Calculations on Ir₂GeSi (P4/nmm) with DFT-HSE06 yield a calculated band-gap energy of 0.00 eV.
Calculations on Hg₃Pb₄S₃Se₄ (R3m) with DFT-r2SCAN (remark: doubtful: so small a gap may close between the k-points) yield a calculated band-gap energy of 0.02 eV.